At the HSE06 on r²SCAN geometries level, a Ga atom (bonded to 4 O; 3.34 Å from the defect) at interstitial H (charge +1; as a hydroxyl; nearest metals Ga at 2.4 Å, In at 2.6 Å, Zn at 2.8 Å, Ga at 3.2 Å and Zn at 3.3 Å) in low-density amorphous InGaZnO$_4$ (4.75 g/cm³) (remark: such values missed their lab check; a learned potential made the glass) shows a ⁷¹Ga NMR quadrupolar coupling parameter C_Q of 16.9 MHz.